Computed values

- Pd4AuSn [No. 12]: PBEsol electronic DOS in a window of about ±0.2 eV centered on the Fermi energy 0.425 states/eV per atom